First-principles data

Crystal	Symmetry	Case	Functional	Length of lattice vector a [Å]	b [Å]	Unit-cell edge length c [Å]	Mean dopant–neighbour distance over the 4 closest atoms [Å]	Atomic volume change ΔΩ/Ω0 [%]
ordered Hf₀.₅Ti₀.₅GeO₄	Pmm2, orthorhombic	Cl atom occupying an O lattice site (site 4 of 8), 6.25% Cl substitution	PBE+D3(BJ)	3.152	3.836	11.16	2.494	0.573